Q: What does MACE-MPA-0 (machine-learned potential) give for orthorhombic Ni2Ge?
A: The volume is 11.9 Å^3/atom.